When an O atom (bonded to 3 Zn; to 4 Zn without the defect; 3.88 Å from the defect) at an O vacancy (charge +2; the missing O was bonded to 4 Zn; nearest metals Zn at 1.7 Å, Zn at 2.4 Å, Zn at 2.7 Å, Zn at 2.9 Å and In at 3.1 Å) in indium zinc oxide (amorphous, 1 In per 5 Zn) is calculated with HSE06 on r²SCAN geometries (remark: such values missed their lab check; a learned potential made the glass; includes a lasting rearrangement of the glass), the electric quadrupole coupling constant C_Q of the O-17 nucleus is 3.60 MHz.
We ran HSE06 on r²SCAN geometries on an O atom (bonded to 1 In and 2 Ga; to 2 In and 2 Ga without the defect; 2.52 Å from the defect) at an O vacancy (charge +2; the missing O was bonded to 3 Ga; nearest metals Ga at 2.3 Å, Ga at 2.3 Å, Ga at 2.9 Å, Zn at 3.0 Å and Ga at 3.0 Å) in a-InGaZnO (In:Ga:Zn = 1:4:1) (remark: such values missed their lab check; a learned potential made the glass; includes a lasting rearrangement of the glass) and found that its electric quadrupole coupling constant C_Q of the O-17 nucleus is 4.70 MHz.